| Compound | Case | Method | Remark | Specific resistance added to the clean boundary's [fΩ m²] | Specific resistance [fΩ m²] | Mean electron reflection probability [%] | Landauer conductance per area [×10¹⁵ S/m²] |
|---|---|---|---|---|---|---|---|
| B at the Σ3 (112)[1-10] symmetric tilt grain boundary in fcc Rh | interstitial, 2.83 solute atoms per nm² | LAK + Landauer transport | the same calculation in r2SCAN missed its lab check on pure metals' clean boundaries; may not be converged | 0 | 0.347 | 44.7 | 1.287 |